Calculated properties

When the reaction ZrCl4 → ZrCl3* + Cl* on a-Si3N4 with 4.3 NH2/nm² and 4.3 NH/nm² (10 Pa gas pressure, 1.16 nm² cell) is calculated with transition-state theory on rev-vdW-DF2//r2SCAN+rVV10 (remark: this method missed its lab check on sticking probabilities; its edge-sharing tetrahedra may be unusually reactive; one patch of a glass that a learned potential made; the slab has a lower form; with estimated vibrations), the log10 of the rate constant of the reaction from the adsorbed state in s⁻¹ (250 °C) is 0.1.
We ran transition-state theory on rev-vdW-DF2//r2SCAN+rVV10 on the reaction [C2H3O2]* + Ru(cymene)(chd) → [C2H3O2]Ru(cymene)* + chd (Ru(cymene)(chd) = (1,3-cyclohexadiene)(p-cymene)ruthenium) at a full inhibitor layer of acetic acid (bound by AcOH + OH* → C2H3O2* + H2O; 3.4 per nm²), less one molecule per cell, on OH-terminated amorphous SiO2 (4.1 OH nm⁻²) (10 Pa gas pressure, 1.45 nm² cell) (remark: not checked against measurements; from a constrained structure, not a true saddle; one patch of a glass that a learned potential made; the slab has a lower form; the true top may be higher; with estimated vibrations) and found that its log10 of the rate constant of the reaction from the adsorbed state in s⁻¹ (250 °C) is -16.6.
We ran transition-state theory on rev-vdW-DF2//r2SCAN+rVV10 on the reaction HfCp(NMe2)3 → Hf(C5H5)(NMe2)2* + NMe2* (HfCp(NMe2)3 = (cyclopentadienyl)tris(dimethylamido)hafnium) at a full inhibitor layer of ethanol (bound by EtOH → C2H5O* + ½ H2; 4.7 per nm²), less one molecule per cell, on bare Cu(111) surface (10 Pa gas pressure, 1.48 nm² cell) (remark: not checked against measurements; an unconfirmed saddle; includes a rearrangement of the surface; the inhibitors move aside, over an unknown barrier; with estimated vibrations) and found that its log10 of the rate constant of the reaction from the adsorbed state in s⁻¹ (250 °C) is 5.7.
We ran transition-state theory on rev-vdW-DF2//r2SCAN+rVV10 on the reaction MoO2Cl2 → MoO2Cl2* (between the inhibitors) at a full inhibitor layer of C6H6 (bound by C6H6 → C6H5* + ½ H2; 2.6 per nm²) on bare Mo(110) surface (10 Pa gas pressure, 1.54 nm² cell) (remark: not checked against measurements; from a constrained structure, not a true saddle; the inhibitors move aside, over an unknown barrier; the top may be a constrained point on the way into the layer; with estimated vibrations) and found that its log10 of the rate constant of the reaction from the adsorbed state in s⁻¹ (400 °C) is 8.1.
When the reaction Hf(NEtMe)4 → HfC12H32N4(H)* (in which the surface's O-H bond parts, with what it took from the surface in brackets; Hf(NEtMe)4 = tetrakis(ethylmethylamido)hafnium) at a full inhibitor layer of trimethoxy(propyl)silane (bound by Si(nPr)(OMe)3 + H* → SiC5H13O2* + CH4O; 2.5 per nm²), less one molecule per cell, on OH-terminated amorphous HfO2 (6.7 OH nm⁻²) (10 Pa gas pressure, 1.19 nm² cell) is calculated with transition-state theory on rev-vdW-DF2//r2SCAN+rVV10 (remark: not checked against measurements; crowded by its periodic images; one patch of a glass that a learned potential made; with estimated vibrations), the log10 of the rate constant of the reaction from the adsorbed state in s⁻¹ (250 °C) is 6.1.
We ran transition-state theory on rev-vdW-DF2//r2SCAN+rVV10 on the reaction Ru(PhEt)(Et-chd) → Ru(PhEt)* + Et-chd* (Ru(PhEt)(Et-chd) = (1-ethyl-1,4-cyclohexadiene)(ethylbenzene)ruthenium) at a full inhibitor layer of acetylacetone (enol) (bound by Hacac → C5H7O2* + ½ H2; 2.5 per nm²), less one molecule per cell, on bare Ru(0001) surface (10 Pa gas pressure, 1.57 nm² cell) (remark: not checked against measurements; from a constrained structure, not a true saddle; the inhibitors move aside, over an unknown barrier; with estimated vibrations) and found that its log10 of the rate constant of the reaction from the adsorbed state in s⁻¹ (250 °C) is -10.2.
We ran transition-state theory on optB88-vdW//r2SCAN+rVV10 on the reaction MoCl5 → MoCl4* + Cl* at a full inhibitor layer of acetic acid (bound by AcOH + OH* → C2H3O2* + H2O; 4.1 per nm²), less one molecule per cell, on OH-terminated amorphous TiO2 (4.1 OH nm⁻²) (10 Pa gas pressure, 1.46 nm² cell) (remark: not checked against measurements; one patch of a glass that a learned potential made; with estimated vibrations) and found that its log10 of the rate constant of the reaction from the adsorbed state in s⁻¹ (400 °C) is 7.2.
When the reaction Mo(C6H6)2 → C12H11Mo* + H* (by C-H scission) at a full inhibitor layer of acetic acid (bound by AcOH → C2H3O2* + ½ H2; 7.4 per nm²) on bare W(110) (1.48 nm² cell, gas at 10 Pa) is calculated with transition-state theory on optB88-vdW//r2SCAN+rVV10 (remark: not checked against measurements; from a constrained structure, not a true saddle; the inhibitors move aside, over an unknown barrier; with estimated vibrations), the log10 of the rate constant of the reaction from the adsorbed state in s⁻¹ (250 °C) is -53.1.
We ran transition-state theory on optB88-vdW//r2SCAN+rVV10 on the reaction [C4H7O]* + HfCl4 → Cl* + [C4H7O]HfCl3* at a full inhibitor layer of butanal (bound by butanal → C4H7O* + ½ H2; 5.6 per nm²), less one molecule per cell, on clean (100) surface of TiN (10 Pa gas pressure, 1.78 nm² cell) (remark: not checked against measurements; from a constrained structure, not a true saddle; the rate leaves out the wait in a deeper state, so may be far too fast; the top may be a constrained point on the way into the layer; with estimated vibrations) and found that its log10 of the rate constant of the reaction from the adsorbed state in s⁻¹ (250 °C) is 10.6.
We ran transition-state theory on optB88-vdW//r2SCAN+rVV10 on the reaction O-H* + WF6 → O-WF5* + HF at a full inhibitor layer of aniline (bound by aniline + OH* → C6H6N* + H2O; 4.5 per nm²), less one molecule per cell, on OH-terminated amorphous Al2O3 (7.2 OH nm⁻²) (10 Pa gas pressure, 1.11 nm² cell) (remark: not checked against measurements; from a constrained structure, not a true saddle; one patch of a glass that a learned potential made; the slab has a lower form; the true top may be higher; with estimated vibrations) and found that its log10 of the rate constant of the reaction from the adsorbed state in s⁻¹ (400 °C) is 0.4.
We ran transition-state theory on ωB97M-V//r2SCAN+rVV10 on the reaction Mo(MeCp)(CO)2(NO) → Mo(MeCp)(CO)(NO)* + CO (Mo(MeCp)(CO)2(NO) = dicarbonyl(methylcyclopentadienyl)(nitrosyl)molybdenum) on hydroxylated (-111) surface of monoclinic ZrO2, with 4.5 bridging OH groups per nm² (10 Pa gas pressure, 1.33 nm² cell) (remark: r2SCAN+rVV10 missed its lab check on sticking probabilities; a lower path may exist) and found that its log10 of the rate constant of the reaction from the adsorbed state in s⁻¹ (250 °C) is 5.2.
When the reaction Ru(EtCp)(NC4H4) → C11H12NRu* + H* (by C-H scission; Ru(EtCp)(NC4H4) = (ethylcyclopentadienyl)(pyrrolyl)ruthenium) on amorphous MoO3 with 4.1 OH/nm² (model of the native oxide on Mo) (10 Pa gas pressure, 1.46 nm² cell) is calculated with transition-state theory on HSE06-D3(BJ)//r2SCAN+rVV10 (remark: r2SCAN+rVV10 missed its lab check on sticking probabilities; an upper limit; from a constrained structure, not a true saddle; its electronic state is in doubt; one patch of a glass that a learned potential made; with estimated vibrations), the log10 of the rate constant of the reaction from the adsorbed state in s⁻¹ (250 °C) is -21.8.
We ran transition-state theory on HSE06-D3(BJ)//r2SCAN+rVV10 on the reaction AcOH → OAc* + H* (by O-H scission; AcOH = acetic acid) on Cu2O(100) with 5.6 bridging OH/nm² (model of native copper oxide) (10 Pa gas pressure, 1.43 nm² cell) (remark: r2SCAN+rVV10 missed its lab check on sticking probabilities; with estimated vibrations) and found that its log10 of the rate constant of the reaction from the adsorbed state in s⁻¹ (250 °C) is 8.2.
When the reaction SiH3Me → SiH2Me* + H* (opening one of the surface's Si-Si bonds; SiH3Me = methylsilane) on H/Si(110) (1 H on each first-layer Si) (10 Pa gas pressure, 1.25 nm² cell) is calculated with transition-state theory on ωB97M-V//r2SCAN+rVV10 (remark: r2SCAN+rVV10 missed its lab check on sticking probabilities; with estimated vibrations), the log10 of the rate constant of the reaction from the adsorbed state in s⁻¹ (250 °C) is -16.3.